B2GP-PLYP-D3(BJ)//ωB97X-D3(BJ) gives gaseous Ta(SiH3)F4 (name: tetrafluoro(silyl)tantalum) (remark: not checked against measurements) a vertical ionization energy of 10.60 eV, an adiabatic ionization energy (the cation is rearranged) of 8.40 eV, a vertical electron affinity of 0.72 eV, an adiabatic electron affinity of 1.41 eV and an anion vertical detachment energy of 2.09 eV.
r2SCAN+rVV10 gives the Pt(001)/P4mm-BaTiO3(001)/Pt(001) junction in short circuit (25 cation planes thick, ending in TiO2, fcc Pt strained to fit the film, abrupt single-domain model, at the interface that the polarization points away from) (remark: not checked against measurements) an areal density of contacts from the film's O to the electrode's Pt of 12.7 per nm², a shortest length of contacts from the film's O to the electrode's Pt of 2.11 Å, a mean length of contacts from the film's O to the electrode's Pt of 2.11 Å, an areal density of contacts from the film's Ti to the electrode's Pt of 25.4 per nm², a shortest length of contacts from the film's Ti to the electrode's Pt of 2.92 Å and a mean length of contacts from the film's Ti to the electrode's Pt of 2.92 Å.